PBE0-D3(BJ)//ωB97X-D3(BJ) predicts that the gas-phase dissociative electron attachment e⁻ + SnMe2(NMe2) → SnMe2 + NMe2⁻ (remark: not checked against measurements) has a thermodynamic threshold (T = 0 K) of 1.16 eV.
PBEsol predicts that the H adatom on the (111) surface of cubic Pt (platinum) in #225 (H* in the middle of the terrace (CN = 2 to terrace Pt), one adsorbate per 8.3 Å step length, non-reconstructed (332) vicinal slab, 12.8 Å terraces, close-packed B-step with a triangular microfacet) (remark: not checked against measurements; on a coarse k-mesh; may be a saddle) has a relative energy (lowest-energy mid-terrace site set to zero) of 0.07 eV.
optB88-vdW//rev-vdW-DF2 gives the reaction Al(N(CH3)2)3* → Al(N(CH3)2)2* + N(CH3)2* on Al/Rh-terminated RhAl(110) precovered with 12.4 F per nm² (1.77 nm² cell) (remark: the same calculation in rev-vdW-DF2 missed its lab check on clean surfaces' barriers; the surface itself rearranges; the layer rearranges into a higher form than its reference, and a lower one may exist; an adsorbed state may be short-lived; the layer has a lower arrangement that the search missed; the layer rearranges into a lower form than its reference; may include a further rebuilding of the surface) an E$_a$ from the adsorbed reactant of 0.35 eV.
transition-state theory on HSE06-D3(BJ)//r2SCAN+rVV10 predicts that the reaction RuO4 → RuO4* (in which the surface's Si-N bond parts) at a full inhibitor layer of benzenethiol (bound by PhSH + NH2* → C6H5S* + NH3; 3.4 per nm²) on amorphous Si$_3$N$_4$, surface groups: 4.3 NH$_2$/nm² + 4.3 NH/nm² (1.16 nm² supercell, gas pressure 10 Pa) (remark: not checked against measurements; from a constrained structure, not a true saddle; its edge-sharing tetrahedra may be unusually reactive; one patch of a glass that a learned potential made; the final products' energy is unknown; the slab has a lower form; with estimated vibrations) has a log₁₀ of the net reaction rate per surface site (s⁻¹) at 150 °C, side reactions ignored of -24.5, a log₁₀ of the net reaction rate per surface site (s⁻¹) at 250 °C, side reactions ignored of -19.7 and a log₁₀ of the net reaction rate per surface site (s⁻¹) at 350 °C, side reactions ignored of -16.3.
ωB97M-V/C-PCM//B3LYP-D4 predicts that the rupture of the silicon–chlorine bond in Si(OSiH$_3$)$_3$-Cl (a molecular model of SiO$_2$ with residual chlorine) by the HF$_2$⁻ ion in aqueous medium (3 added explicit waters, c(etchant) = 1 mol/L, direct no-adduct path instead of the lowest path located) (remark: this method missed its lab check) has an activation free energy at 25 °C (largest rise from the reactants or any earlier minimum) of 52.6 kJ mol⁻¹.
r2SCAN+rVV10//rev-vdW-DF2 gives the conversion of Al(N(CH$_3$)$_2$)I2(ad) to Al(N(CH$_3$)$_2$)I(ad) + I(ad) on the mixed Al/Sc termination of Al$_3$Sc(111) (remark: this method puts whole depositions too far uphill) a ΔE$_{rxn}$ (species adsorbed separately) of -0.19 eV.
r2SCAN gives InP (space group F-43m) doped with Se to 1.2×10²¹ cm⁻³ (6.25% substitution of P) (non-SOC calculation, ordered array of charge-neutral dopants, undoped r2SCAN+rVV10 cell parameters) (remark: not checked against measurements) a no. of mobile electrons per dopant atom of 1.
RPBE on r2SCAN+rVV10 geometries gives one Au atom on free-standing pristine graphene, at 6% biaxial tension (remark: the same calculation in r2SCAN+rVV10 missed its lab check) an adsorption energy at the most stable site, relative to the isolated atom (positive = bound) of -0.10 eV and a saddle-point energy for permeation relative to the free atom of 8.61 eV.